Simulation summary

Task: estimate the HSE result for orthorhombic GdVO3(100) surface (11.2 Å slab) (remark: not the ground state).
Answer: maximum local spin moment 6.945 μB

Task: estimate the PBEsol+U result for a (001)-cut slab of Tm (approximately 8 Å thick, with Y on the outermost Tm sites).
Answer: maximum local spin moment 1.091 μB

Q: What does r2SCAN+rVV10 give for trigonal KMnVF6(11-20) surface (P312, trigonal) (10.9 Å slab)?
A: The maximum local spin moment is 4.398 μB.

Q: What does GGA-PBEsol give for hexagonal Nb2Mn3Al(10-10) surface (P6_3/mmc, hexagonal) (12.5 Å slab) (remark: doubtful)?
A: The maximum local spin moment is 3.049 μB.

Task: estimate the r2SCAN+D4 result for a free-standing 2D crystal of monoclinic CuSO4 (P2_1/m, monoclinic) (1L) (remark: not the ground state).
Answer: maximum local spin moment 0.670 μB

Task: estimate the r2SCAN+rVV10 result for Zn on the W site in 2H-WTe2 (P6_3/mmc, hexagonal) (on 1 of 8 sublattice sites).
Answer: maximum local spin moment 0.518 μB

Task: estimate the GGA-PBEsol result for a free-standing 2D crystal of NiBi2F8.
Answer: maximum local spin moment 1.662 μB

Q: What does r²SCAN give for a neutral Ti vacancy in Mg2TiO4 (Pbam) (28-atom cell) (remark: doubtful)?
A: The maximum local spin moment is 0.752 μB.

Q: What does HSE give for the (100) surface of MnAuO3 (P21/m) (8.9 Å film) (remark: not the ground state)?
A: The maximum local spin moment is 3.647 μB.

Q: What does HSE give for Li2EuGeS4 (I-42m)?
A: The maximum local spin moment is 6.941 μB.

Q: What does r²SCAN give for orthorhombic PrAsTe (Pnma, orthorhombic)?
A: The maximum local spin moment is 1.895 μB.

Task: estimate the HSEsol result for the (100) surface of MnAu2Ag (I-4m2) (4.0 Å film).
Answer: maximum local spin moment 4.642 μB

Q: What does DFT-LDA give for a free-standing 2D crystal of VSe2 (remark: doubtful: the moment doesn't fit the electron count, so bands are partly filled on this k-mesh)?
A: The maximum local spin moment is 0.685 μB.

Task: estimate the HSEsol result for Ni on the Co site (8-fold site) in tetragonal FeCo3Al2 (P4/mmm, tetragonal) (on 1 of 12 sublattice sites).
Answer: maximum local spin moment 3.227 μB

Q: What does N12 give for monoclinic MnGa2O4(110) surface (C2/m, monoclinic) (11.5 Å slab) (remark: not the ground state)?
A: The maximum local spin moment is 4.412 μB.

Task: estimate the r²SCAN result for Mo on the Cu site in 3R-LaCuO2 (on 1 of 8 sublattice sites) (remark: doubtful: differences from other cells or methods may come from unequal k-meshes, smearings or other settings).
Answer: maximum local spin moment 2.457 μB

Task: estimate the HSE result for the (101) surface of AmOCl (P4/nmm) (6.8 Å film).
Answer: maximum local spin moment 5.339 μB

Q: What does HSEsol give for KGdPdO3 (C2/m)?
A: The maximum local spin moment is 6.923 μB.

Task: estimate the GGA-PBEsol result for the (0001) surface of MgMn2F6 (R-3) (5.1 Å film).
Answer: maximum local spin moment 4.366 μB

Task: estimate the LMBJ result for the neutral H interstitial in post-perovskite NaZnF3 (Cmcm, orthorhombic) (30-atom host supercell).
Answer: maximum local spin moment 0.382 μB

Q: What does r²SCAN give for rhombohedral SrNi2As2O8 (R-3, rhombohedral)?
A: The maximum local spin moment is 1.687 μB.

Task: estimate the HSE result for tetragonal YbVO4 (I4_1/amd, tetragonal).
Answer: maximum local spin moment 0.952 μB

Q: What does HISS give for orthorhombic CsUCuS3 (Cmcm, orthorhombic)?
A: The maximum local spin moment is 1.871 μB.

Task: estimate the r²SCAN result for a neutral Ti monovacancy in orthorhombic TiSi4C5 (Imm2, orthorhombic) (50-atom host supercell) (remark: doubtful: two programs disagree under PBEsol).
Answer: maximum local spin moment 0.483 μB

Task: estimate the r²SCAN result for tetragonal VTaO4 (I4_1md, tetragonal).
Answer: maximum local spin moment 1.621 μB

Task: estimate the r2SCAN+rVV10 result for monoclinic LiCrGe2O6(001) surface (C2/c, monoclinic) (5.1 Å slab).
Answer: maximum local spin moment 2.442 μB

Task: estimate the AM05 result for Li6CuB4O10 (P1).
Answer: maximum local spin moment 0.578 μB

Q: What does r²SCAN give for orthorhombic CaCu3O4 (Cmmm, orthorhombic)?
A: The maximum local spin moment is 0.573 μB.

Q: What does sX-LDA give for layered perovskite K2NiF4(001) surface (19.4 Å slab) (remark: not the ground state)?
A: The maximum local spin moment is 1.859 μB.

Task: estimate the r2SCAN+D3(BJ)-ATM result for a sheet of V2Pt3S3Se7 (Cm) (1 layer).
Answer: maximum local spin moment 1.250 μB

Task: estimate the BEEF-vdW result for a neutral As monovacancy (site 4 of 8) in trigonal GaAl3As4 (P3m1, trigonal) (64-atom host supercell).
Answer: maximum local spin moment 0.058 μB

Q: What does HSE give for tetragonal Ca2CoNiN2 (P4_2/mnm, tetragonal) (remark: doubtful)?
A: The maximum local spin moment is 1.722 μB.